[r²SCAN] tetragonal sodium tetrathiotantalate in I-42m, tetragonal (remark: doubtful): harmonic mean of the directional hole effective masses = 2.239 m0
[r²SCAN] hafnium tin sulfide HfSn2S6, ultrathin sheet, biaxial strain ε∥ = +2.4% (remark: doubtful): harmonic mean of the directional hole effective masses = 0.428 m0
[r²SCAN] tetragonal Ca3PClBr2 in P4/mmm, tetragonal: harmonic mean of the directional hole effective masses = 0.462 m0
[rSCAN] monoclinic C12H6N2O2S2 in P2_1/c, monoclinic, 2 GPa (remark: doubtful): harmonic mean of the directional hole effective masses = 5.323 m0
[r²SCAN] monoclinic ordered Sn0.25Ge0.75Se0.75Te0.25 in Pm, monoclinic, +1.2% biaxial strain parallel to (001): harmonic mean of the directional hole effective masses = 0.447 m0
[r²SCAN] tetragonal ordered Mg0.5Cd0.25Zn0.25Te in I-42m, tetragonal, +2% biaxial strain in (001), no Poisson relaxation: harmonic mean of the directional hole effective masses = 0.344 m0, strain-induced change in total energy = 6.705 meV/atom, mean in-plane stress σ∥ (positive = tensile) = 1.643 GPa
[WC] body-centered cubic argon (remark: doubtful): harmonic mean of the directional hole effective masses = 3.649 m0
[LDA] cubic sodium tantalum oxide in Pm-3m, cubic (remark: doubtful): harmonic mean of the directional hole effective masses = 1.581 m0
[GLLB-SC] rhombohedral ordered ZnS0.5Se0.5 in R3m, rhombohedral, 1.5 GPa: harmonic mean of the directional hole effective masses = 0.336 m0
[PBEsol] orthorhombic zinc gallium fluoride ZnGaF5 in Immm, orthorhombic, uniaxial [100] strain of -3%: harmonic mean of the directional hole effective masses = 1.930 m0, uniaxial stress σ (positive in tension) = -8.466 GPa
[PBEsol] tetragonal ordered In0.5Al0.5N in P-4m2, tetragonal, 2 GPa: harmonic mean of the directional hole effective masses = 0.348 m0
[r²SCAN+rVV10] MoSe2 in P-6m2: harmonic mean of the directional hole effective masses = 1.042 m0; vs experiment: MoSe2 (phase not stated): hole mass 0.67 m_e (monolayer, spin-resolved, lighter of two spin-split valence bands)